the gas-phase dissociative ionization e⁻ + NtBu → tBu + N⁺ + 2 e⁻ (parent molecule: tert-butylnitrene) was studied in CCSD(T)//ωB97X-D3(BJ) (remark: not checked against measurements), where its thermochemical threshold energy at 0 K equals 17.48 eV.